Calculated properties

intermetallic Ca3Pd2Au (P4/mmm) by r²SCAN → formation energy -0.7 eV/atom
Ba2SrCaSe3S (Pm) by PET-MAD-S 1.6 (machine-learned potential) → formation energy -2.4 eV/atom
intermetallic MgTmSn (I4/mmm) by PET-OMat-S (machine-learned potential) → formation energy -0.5 eV/atom
VSn3SSe7 (Pm) by r2SCAN+D3(BJ) → formation energy -0.5 eV/atom
Na2Li3SbO5 (Cm) by N12 → formation energy -1.7 eV/atom
BaAu2SiSe4 (I222) by HSE06 → formation energy -0.9 eV/atom
RbMgCrBr6 (rubidium magnesium chromium bromide) (P312) by PBEsol → formation energy -1.4 eV/atom
C14 CeOs2 by PET-OMat-S (machine-learned potential) → formation energy -0.2 eV/atom
MgPb4S4Se (C2/m) by r2SCAN+SOC (remark: doubtful: it includes the strain energy of another functional's geometry) → formation energy -0.8 eV/atom
intermetallic Co10NiCu (P3m1) by optB88-vdW (remark: doubtful: it includes the strain energy of another functional's geometry) → formation energy 0.0 eV/atom
W4Te5S3 (Cm) by r2SCAN+rVV10 → formation energy -0.4 eV/atom
Rb2InBiBr5Cl (P1) by r²SCAN → formation energy -1.4 eV/atom
intermetallic Y3ScPt4Ag4 (Cm) by PBEsol → formation energy -0.8 eV/atom
η-AuSn4 (Ccce) by r2SCAN+rVV10+SOC (remark: doubtful: it includes the strain energy of another functional's geometry) → formation energy 0.0 eV/atom [experimental value: AuSn4 (η, Aea2): formation enthalpy = -38.7 kJ/mol (273 K)]
Be2Mg5ZnS8 (C2) by SOGGA11 → formation energy -1.1 eV/atom
HfWTi2O8 (hafnium tungsten titanium oxide) (Cmmm) by r2SCAN+D3(BJ)-ATM → formation energy -3.1 eV/atom
CGeSi3 (Imm2) by LAK (remark: doubtful: it includes the strain energy of another functional's geometry) → formation energy 0.2 eV/atom
Nb4CuGaC2 (P-6m2) by r²SCAN (remark: doubtful: it includes the strain energy of another functional's geometry) → formation energy -0.5 eV/atom
Cu3VSSe3 (R3m) by LDA (remark: doubtful: it includes the strain energy of another functional's geometry) → formation energy -0.5 eV/atom
RaIrPtSe2O4 (C2) by mBEEF (remark: doubtful: it includes the strain energy of another functional's geometry) → formation energy -0.9 eV/atom
LiCd2GaSe3S (Cm) by PBEsol → formation energy -0.7 eV/atom
TiVMoCo (F-43m) by r²SCAN → formation energy -0.2 eV/atom
intermetallic NbIr2Rh (P4/mmm) by optB88-vdW → formation energy -0.6 eV/atom
Ag3PTe4 (Pmn21) by HSE06 → formation energy -0.1 eV/atom
intermetallic PtCuAl (F-43m) by vdW-DF-cx (remark: doubtful: it includes the strain energy of another functional's geometry) → formation energy -0.4 eV/atom
Zn5In2TeSe7 (Cm) by HSE06 → formation energy -0.8 eV/atom
Ba4SO3 (Cmce) by HSE06 → formation energy -2.4 eV/atom
TaV3Te8 (tantalum vanadium telluride) (R-3m) by LDA (remark: doubtful: it includes the strain energy of another functional's geometry) → formation energy -0.2 eV/atom
intermetallic LaRu (P63/mmc) by PET-MAD-S 1.6 (machine-learned potential) → formation energy -0.1 eV/atom
Ir4P5N3 (P1) by HSE06 → formation energy -0.3 eV/atom
CuAlTeS (P-4) by PET-MAD-S 1.6+D3(BJ) (machine-learned potential) → formation energy -0.7 eV/atom
intermetallic CrIr2Pd (R-3m) by HSE06 (remark: doubtful: it includes the strain energy of another functional's geometry) → formation energy 0.2 eV/atom